At the HSE06 level, interstitial O in amorphous InGaZnO4 (at a site where it rests at charge 0 as a peroxide ion, with O bonded to Ga at 1.95 Å, In at 2.29 Å, and O bonded to Ga at 1.90 Å, Zn at 1.97 Å, Fermi level at the conduction band minimum, against ½O2) (remark: a learned potential made the glass; not checked against measurements, and a related check on crystals missed; a single hole may be bound too weakly; one site in one model) shows an energy required to form the defect in charge state -1 of 0.71 eV.
At the r2SCAN+rVV10//rev-vdW-DF2 level, BF2 adsorbed on Mo(321) precovered with 23.4 B per nm² (1.11 nm² cell) (remark: the same calculation in rev-vdW-DF2 missed its lab check on clean surfaces; the layer has a lower arrangement that the search missed) shows a ΔE$_f$ (vs. HF(g), BH$_3$(g), H$_2$(g)) of -3.86 eV and a shift in adsorption energy vs. the clean surface (positive if weaker) of -0.10 eV.
At the rev-vdW-DF2 level, Ru(10$\bar{1}$1) with adsorbed CH$_3$C(CH)C(CH$_2$)CH$_3$ (remark: this method missed its lab check) shows a formation energy ΔE$_f$ with respect to gaseous CH$_4$ and H$_2$ of 3.29 eV.